With r2SCAN on r2SCAN+rVV10 geometries, we obtain for one Kr atom in regular-density glassy SiO2 (structure created by bond switching) (deepest energy well in a single cell, centered 3.2 Å from the closest atom of the undisturbed matrix, with a closest contact of 3.24 Å between Kr and O) (remark: not checked against measurements; the glass is a bond-switching model) a solution energy (from the free gas, negative if bound) of -0.04 eV.
With r2SCAN on r2SCAN+rVV10 geometries, we obtain for one Ne atom in phosphosilicate glass (P/Si molar ratio 0.125, simulated as Si32P4O74) (deepest energy well in a single cell, centered 2.93 Å from the closest atom of the undisturbed matrix, with a closest contact of 2.94 Å between Ne and O) (remark: not checked against measurements; the glass is a bond-switching model) a solution energy (from the free gas, negative if bound) of -0.06 eV.
With RPBE on r2SCAN geometries, we obtain for Sn on Al's site in NiAl (space group Pm-3m) (remark: not checked against measurements) a solution energy (against bulk Sn and bulk Al) of 1.55 eV.